r2SCAN+rVV10 gives the band of the Si-O stretch of OH bonded to Si (the lower in wavenumber of 2 such; one mode per cell) at the reacting site after the step O-SiMe3* + ZnEt2 → O-ZnEt* + SiMe3Et (earlier: SiMe3(NMe2) binds at O-H and loses NMe2 as HNMe2) on α-cristobalite SiO₂(101) surface with 4.9 single silanol groups per nm² (1.6 nm² cell) (remark: the product may have lower forms) a bond length averaged over the stretching bonds of 1.639 Å and a longitudinal interatomic force constant (Cartesian IFC) of the bond of 24.5 eV/Å².